Calculations on the reaction SiH4(g) → SiH3* + H* (dissociative adsorption; SiH3 goes to the Ge atom and H to the Si atom) at the two atoms of one dimer (bare Si and bare Ge) on clean Si(001)-2×1 (2.36 nm² cell) with transition-state theory on RPBE//r2SCAN+rVV10 (remark: r2SCAN+rVV10 missed its lab check on barriers) yield a log10 of the reaction rate per free site in s⁻¹ from the gas at 1 Torr and 400 °C of -0.7, a log10 of the reaction rate per free site in s⁻¹ from the gas at 1 Torr and 600 °C of 0.2, a log10 of the reaction rate per free site in s⁻¹ from the gas at 1 Torr and 800 °C of 0.8 and a log10 of the reaction rate per free site in s⁻¹ from the gas at 1 Torr and 1000 °C of 1.3.
With transition-state theory on r2SCAN+rVV10, we obtain for the etch step (*O)2SiF2 + ClF3(g) → (*O)SiF3 + *OClF2 (ClF3 breaking the Si-O back bond) on α-quartz SiO2(0001) with 9.7 F per nm² (1.44 nm² cell) (remark: this method missed its lab check on barriers; a lower path may exist) a log10 of the reaction rate per free site (s⁻¹) from the gas at 1 Torr and 25 °C of -17.9, a log10 of the reaction rate per free site (s⁻¹) from the gas at 1 Torr and 250 °C of -10.4, a log10 of the reaction rate per free site (s⁻¹) from the gas at 1 Torr and 600 °C of -6.1, a log10 of the unimolecular rate constant in s⁻¹ at 25 °C, adsorbed state to transition state of -11.8, a log10 of the unimolecular rate constant in s⁻¹ at 250 °C, adsorbed state to transition state of -2.4 and a log10 of the unimolecular rate constant in s⁻¹ at 600 °C, adsorbed state to transition state of 2.7.
Calculations on the reaction OH* + N2H4 → NHNH2* + H2O (surface group's replacement) on OH-terminated amorphous InGaZnO4 (6.9 OH nm⁻²) (computational cell spanning 1.16 nm^2) with transition-state theory on rev-vdW-DF2//r2SCAN+rVV10 (remark: not checked against measurements; a higher saddle may lie on the way; one patch of a glass that a learned potential made; the barrier may be largely the molecule's release from another site; the products lie above the transition state) yield a log10 of the reaction rate per free site (s⁻¹) from the gas phase at 1 Torr and 200 °C of 3.7, a log10 of the reaction rate per free site (s⁻¹) from the gas phase at 1 Torr and 300 °C of 3.2, a log10 of the reaction rate per free site (s⁻¹) from the gas phase at 1 Torr and 400 °C of 2.8, a common logarithm of the rate coefficient in s⁻¹ for reaction from the adsorbed state at T = 100 °C of 1.7, a common logarithm of the rate coefficient in s⁻¹ for reaction from the adsorbed state at T = 200 °C of 4.0 and a common logarithm of the rate coefficient in s⁻¹ for reaction from the adsorbed state at T = 300 °C of 5.5.
Calculations on the etch step (*Ge)GeF3 + H2O(g) → *GeH + GeF3(OH)(g) (H2O breaking the last Ge-Ge back bond; once the site has reacted with 2 HF) on Ge(100)-(2×1):H with one H per dimer atom (lateral cell size: 1.28 nm²) with transition-state theory on HSE06-D3(BJ)//r2SCAN+rVV10 (remark: r2SCAN+rVV10 missed its lab check on barriers) yield a log10 of the reaction rate per free site in s⁻¹ from the gas phase at 1 Torr and 25 °C of -30.6, a log10 of the reaction rate per free site in s⁻¹ from the gas phase at 1 Torr and 250 °C of -16.6, a log10 of the reaction rate per free site in s⁻¹ from the gas phase at 1 Torr and 600 °C of -9.0, a common logarithm of the rate coefficient in s⁻¹ for crossing the barrier from the adsorbed state at 25 °C of -25.2, a common logarithm of the rate coefficient in s⁻¹ for crossing the barrier from the adsorbed state at 250 °C of -9.6 and a common logarithm of the rate coefficient in s⁻¹ for crossing the barrier from the adsorbed state at 600 °C of -1.2.
With transition-state theory on r2SCAN+rVV10, we obtain for the reaction AsH3(g) + Cl* → AsH2* + HCl(g) (exchange with a surface group; the two bonds swap partners) at a surface Si atom on Cl-terminated Si(110) (computational cell spanning 1.25 nm^2) (remark: not checked against measurements; includes the strain of a crowded layer) a log10 of the reaction rate per free site (s⁻¹) from the gas phase at 1 Torr and 400 °C of -22.4, a log10 of the reaction rate per free site (s⁻¹) from the gas phase at 1 Torr and 600 °C of -16.9, a log10 of the reaction rate per free site (s⁻¹) from the gas phase at 1 Torr and 800 °C of -13.3 and a log10 of the reaction rate per free site (s⁻¹) from the gas phase at 1 Torr and 1000 °C of -10.9.
Calculations on the reaction N-MoCl4* + N2H4 → N-MoCl3(NHNH2)* + HCl (co-reactant's ligand exchange; following N-H* + MoCl5 → N-MoCl4* + HCl; the grafted Mo is bonded to one N of the surface; one surface proton has also moved) on β-Si3N4(0001) surface with 6.0 NH2/nm² and 6.0 NH/nm² (1.50 nm² simulation cell) with transition-state theory on r2SCAN+rVV10 (remark: this method missed its lab check on barriers; a lower path may exist; the products lie above the transition state; the saddle may be that of another motion) yield a log10 of the reaction rate per free site in s⁻¹ from the gas at 1 Torr and 200 °C of 0.7, a log10 of the reaction rate per free site in s⁻¹ from the gas at 1 Torr and 300 °C of 0.9, a log10 of the reaction rate per free site in s⁻¹ from the gas at 1 Torr and 400 °C of 1.1, a log10 of the rate coefficient in s⁻¹ for crossing the barrier out of the adsorbed state at 100 °C of -0.9, a log10 of the rate coefficient in s⁻¹ for crossing the barrier out of the adsorbed state at 200 °C of 2.0 and a log10 of the rate coefficient in s⁻¹ for crossing the barrier out of the adsorbed state at 300 °C of 4.0.